zinc(II) selenide [P6_3/mmc] | RPA@r2SCAN | E_form: -0.60 eV per atom; vs experiment: ZnSe (F-43m): formation enthalpy -163.18 kJ/mol
Sr2IrRuFe2Sn4 [C222] | DFT (r2SCAN) (remark: doubtful) | minimum optical phonon frequency ω_min at the Γ point (imaginary modes negative): -65.55 cm-1
Pt5Sn [C2/m] | DFT (PBEsol) (remark: without LO-TO splitting) | highest phonon wavenumber at q = 0 (without LO–TO splitting): 190 cm-1
ScAlB4 [P6/mmm], 2/2 SL | DFT (PBEsol) | E_form: -0.49 eV per atom
BePbGe2P4 [I-4] | MACE-MPA-0 (machine-learned potential) | c11: 72.64 GPa | c12: 44.58 GPa | c13: 53.55 GPa | c33: 73.49 GPa | c44: 11.81 GPa
Ru2Ni [P-62m] | MACE-MPA-0 (machine-learned potential) | isotropic shear modulus μ (Hill approximation): 128.7 GPa | isotropic Young's modulus in the Voigt–Reuss–Hill (VRH) scheme: 334.8 GPa | c11: 469.3 GPa | c12: 209.4 GPa | c13: 173.2 GPa | c33: 469.8 GPa
PdPtSi [F-43m] | DFT (PBEsol) (remark: without LO-TO splitting) | highest phonon wavenumber at q = 0 (without LO–TO splitting): 334 cm-1
InGaAl2SbAs3 [Cm] | DD-PBE0 | calculated Eg: 0.58 eV
Mo2CuGa [Pmmm] | optPBE-vdW | density of electronic states g(E) within roughly 0.2 eV on either side of the Fermi level: 0.548 states/eV per atom | average band velocity magnitude at EF: 5.303 10⁵ m/s
Ti3Ir2CuGa2Al [Amm2] | hybrid DFT (HSE06) | atomic volume: 14.7 Å³ per atom
LuO3 [Cmcm], +2% biaxial strain in the (001) plane | DFT (r2SCAN) | atomic volume: 11.5 Å³ per atom
CaCdAg4 [F-43m] | rSCAN | E_form: -0.20 eV per atom